Computed values

Task: estimate the r2SCAN with HSE06 band edges result for fluorine replacing oxygen in ordered Cd0.5Zn0.5O (space group Pna21, #33) (Wyckoff site 4a, (x, y, z) = (0.06, 0.61, 0.36), atomic chemical potentials minimizing the defect formation energy) (remark: further charges may be stable; Its formation energy is below zero at every Fermi level, so either the crystal takes up this defect in bulk, or a competing phase that would limit it isn't listed).
Answer: defect formation energy ΔHD,q (q = 0, EF = EV) -0.13 eV

Task: estimate the DFT (r2SCAN) result for Pd9Pt2Ag intermetallic (space group P4/mmm, #123).
Answer: Pt-site Vzz -1.21 ×10²¹ V/m² and asymmetry parameter of the electric field gradient at Pt 0.00

Task: estimate the r2SCAN+rVV10 with HSE06 band edges result for Pm-3m CsPbCl3(100) on P4/nmm LaCuOS(001) (remark: this method missed its lab check).
Answer: valence band step from LaCuOS to CsPbCl3 0.07 eV and conduction band step from LaCuOS to CsPbCl3 -1.45 eV

Q: What does HSE06+SOC give for holes in PdTeI2 (space group P-1, #2)?
A: The peak relaxation-time-normalized power factor at 300 K is 9.6 ×10¹⁰ W/(m K² s).

Q: What does r2SCAN+SOC give for MnPd7Ge2 (manganese palladium germanide) (space group I4/mmm, #139)?
A: The magnetic anisotropy energy density is -0.19 MJ/m³ and the magnetic anisotropy energy (MAE) is -0.19 meV per magnetic atom.

Q: What does r2SCAN with HSE06 band edges give for oxygen replacing nitrogen in YSc2N3 (yttrium scandium nitride) (space group P-3m1, #164) (2d site at (1/3, 2/3, 0.82), at the chemical potential limit minimizing the defect formation energy) (remark: further charges may be stable; Its formation energy is below zero at every Fermi level, so either the crystal takes up this defect in bulk, or a competing phase that would limit it isn't listed)?
A: The formation energy for EF in the middle of the band gap is -0.93 eV.

Q: What does DFT (r2SCAN) give for CoRhPt intermetallic (space group I4mm, #107)?
A: The Rh-site Vzz is 0.15 ×10²¹ V/m².

Task: estimate the r2SCAN+SOC result for LaCr(AsO4)2 (space group P-3m1, #164).
Answer: orbital moment of Cr with magnetisation in the [−0.01 −0.02 1] direction -0.027 μB

Task: estimate the r2SCAN+rVV10 result for Ag(111) on LiCl(001) (rock salt structure).
Answer: film–substrate separation 3.12 Å

In the lab, CuAlSe2 (I-42d) shows a band gap of 2.6 eV.
Q: What does GW (G₀W₀@r2SCAN) give for chalcopyrite CuAlSe2 (space group I-42d)?
A: The calculated band gap is 2.5 eV.

Q: What does DFT (r2SCAN) give for potassium osmate (K2OsO4) (space group C2/m, #12)?
A: The Os-site Vzz is 8.83 ×10²¹ V/m², the asymmetry parameter of the electric field gradient at Os is 0.49, the Os NQCC (absolute value) is 184 MHz and the max. NQR freq. (Os) is 95.5 MHz.

Task: estimate the DFT (r2SCAN) result for the 197Au Mössbauer spectrum of SrAu4In intermetallic (space group F-43m, #216).
Answer: Au quadrupole splitting -2.44 mm/s, Au-site Vzz -23.0 ×10²¹ V/m² and asymmetry parameter of the electric field gradient at Au 0.00